First-principles data

According to PBEsol, the band of the antisymmetric Si-N stretch of NH bonded to two Si (one mode per cell) at the reacting site after the step N-H* + SiMe3(NMe2) → N-SiMe2(NMe2)* + CH4 on NH<sub>2</sub>/NH-terminated β-Si<sub>3</sub>N<sub>4</sub>(0001) (6.0 NH<sub>2</sub> nm⁻², 6.0 NH nm⁻²) (slab model with a cell area of 1.5 nm²) (remark: the product may have lower forms) has a d<sub>avg</sub> of the bonds involved in the stretching mode of 1.727 Å. At the rev-vdW-DF2 level, the band of the antisymmetric C-H stretch of CH3 bonded to N (the lower in wavenumber of 2 such; 9 modes per cell) at the reacting site after the step Si-H* + Hf(NMe2)4 → Si-Hf(NMe2)3* + HNMe2 on H/Si<sub>0.5</sub>Ge<sub>0.5</sub>(100)-(2×1) with two H per dimer (one on each atom) (slab model with a cell area of 1.2 nm²) (remark: one random arrangement of the alloy; the product may have lower forms) shows a d<sub>avg</sub> of the bonds involved in the stretching mode of 1.110 Å. According to r2SCAN+rVV10, the band of the antisymmetric N-H stretch of weakly hydrogen-bonded NH2 bonded to Al (2 modes per cell) at the reacting site before the step N-H* + SiMe3(NMe2) → N-SiMe3* + HNMe2 on AlN(10-10) with NH<sub>2</sub> and H coadsorbed one per site on all first-layer Al and N atoms respectively (slab model with a cell area of 0.9 nm²) has a d<sub>avg</sub> of the bonds involved in the stretching mode of 1.013 Å and a longitudinal Cartesian force constant between the bonded atoms of 41.3 eV/Å². At the rev-vdW-DF2 level, the band of the symmetric Si-H stretch of SiH3 bonded to Ge (one mode per cell) at the reacting site after the step SiH4(g) → SiH3* + H* (at neighbouring atoms of two dimers in one row (bare Si and bare Ge)) on clean, 2×1-reconstructed (001) face of silicon (slab model with a cell area of 2.4 nm²) (remark: the product may have lower forms) shows a d<sub>avg</sub> of the bonds involved in the stretching mode of 1.495 Å. At the rev-vdW-DF2 level, the band of the Si-O stretch of OH bonded to Si (mixed with the motion of the slab's own bonds; 2 modes per cell) on dehydrated surface of amorphous SiO<sub>2</sub> with strained, exposed silicon sites and free OH groups at 1.4 nm⁻² (slab model with a cell area of 1.5 nm²) (remark: one small patch, and a learned potential made the glass) shows a d<sub>avg</sub> of the bonds involved in the stretching mode of 1.632 Å. At the r2SCAN+rVV10 level, the band of the antisymmetric C-H stretch of CH3 bonded to N (the lower in wavenumber of 2 such; one mode per cell) at the reacting site after the step O-H* + SiMe2(NMe2)2 → O-SiMe2(NMe2)* + HNMe2 on hydroxylated monoclinic HfO2(-111), with 2.3 terminal OH and 2.3 bridging OH per nm² (1.3 nm² cell) (remark: the product may have lower forms) shows a d<sub>avg</sub> of the bonds involved in the stretching mode of 1.096 Å and a longitudinal Cartesian force constant between the bonded atoms of 29.0 eV/Å². At the r2SCAN+rVV10 level, the band of the antisymmetric C-H stretch of CH3 bonded to Si (the higher in wavenumber of 2 such; 3 modes per cell) at the reacting site after the step SiMe3(NMe2) → SiMe3* + NMe2* on bare α-Al<sub>2</sub>O<sub>3</sub>(0001) slab (slab model with a cell area of 1.4 nm²) (remark: the product may have lower forms) shows a d<sub>avg</sub> of the bonds involved in the stretching mode of 1.089 Å and a longitudinal Cartesian force constant between the bonded atoms of 31.2 eV/Å². At the rev-vdW-DF2 level, the band of the Ga-O stretch of OH2 bonded to Ga (mixed with the torsion of OH bonded to Ga; 3 modes per cell) on GaN(0001) with OH and H<sub>2</sub>O coadsorbed in a 3:1 ratio and occupying all top-layer Ga sites (slab model with a cell area of 1.0 nm²) (remark: the slab has an unscreened polarization field) shows a d<sub>avg</sub> of the bonds involved in the stretching mode of 1.958 Å. According to PBEsol, the band of the C-H stretch of CH3 bonded to N (the highest in wavenumber of 5 such; one mode per cell) at the reacting site after the step Hf(NMe2)4 → Hf(NMe2)3* + NMe2* on clean Ru(0001) (slab model with a cell area of 1.0 nm²) (remark: the product may have lower forms) has a d<sub>avg</sub> of the bonds involved in the stretching mode of 1.101 Å. At the r2SCAN+rVV10 level, the band of the O-H stretch of hydrogen-bonded OH bonded to Ge (one mode per cell) at the reacting site after the step O-H* + Hf(NEtMe)4 → O-Hf(NEtMe)3* + HNEtMe on Ge(100)-(2×1), with one OH and one H on each dimer, and every OH on the same side of the row (1.3 nm² cell) (remark: the product may have lower forms) shows a d<sub>avg</sub> of the bonds involved in the stretching mode of 0.989 Å, a longitudinal Cartesian force constant between the bonded atoms of 37.4 eV/Å² and a H-bond contact distance between H and N of 1.92 Å. According to PBEsol, the band of the symmetric Pt-O stretch of O bonded to three Pt (4 modes per cell) on Pt(111), with a quarter layer of O in fcc hollows (2×2) (1.1 nm² cell) has a d<sub>avg</sub> of the bonds involved in the stretching mode of 2.020 Å.